Calculated properties

formula & space group & system & theory & remark & computed smallest direct gap [eV] \\
\hline
B$_{4}$NP$_{3}$ & Imm2, orthorhombic & (010) biaxial strain, ε = +2% & LDA & doubtful: the gap is so narrow that the bands may be crossed or inverted & 0.516 \\